First-principles data

[HSE06@PBE] InGaAlP₃ [P3m1], +1.6% uniaxial strain along [0001]: calculated minimum vertical band gap = 1.903 eV
[PBEsol] GaBPSb [P3m1], +4.5% biaxial strain in the (0001) plane, other dimensions held: calculated minimum vertical band gap = 0.253 eV
[HSE06] tetragonal PtS, -2% biaxial strain in the (001) plane: calculated minimum vertical band gap = 1.705 eV [experiment: unstrained PtS (P42/mmc): band gap = 0.64 eV (thermal gap)]
[HSE06@PBE] InAlO₃ [R3m]: calculated minimum vertical band gap = 4.167 eV